Computed values

PBE+D3(BJ) run on In2Te3 in Imm2 finished: unit cell dimension a = 4.370 Å, unit-cell edge length b = 13.10 Å, c = 6.160 Å, D_calc = 5.768 g cm⁻³, average nearest-neighbor distance = 2.788 Å, minimum In–neighbor distance d_min = 2.754 Å [experiment: In2Te3 (fcc, F-43m): density = 5.78 g/cm³]
PBE run on Sc₈P₃I₃ in C2/m, No. 12 finished: unit cell dimension a = 25.65 Å, unit-cell edge length b = 3.747 Å, c = 7.073 Å, D_calc = 4.155 g cm⁻³, average nearest-neighbor distance = 2.696 Å, lattice angle β of the conventional cell = 101.6 deg
r2SCAN run on MgCd2ZnS4 in P3m1 finished: unit cell dimension a = 4.031 Å, c = 13.22 Å, D_calc = 3.951 g cm⁻³, average nearest-neighbor distance = 2.441 Å
PBEsol run on Ba₂TiPbO₆ in P4/mmm, No. 123 finished: unit cell dimension a = 4.144 Å, c = 8.231 Å, D_calc = 7.349 g cm⁻³, average nearest-neighbor distance = 2.175 Å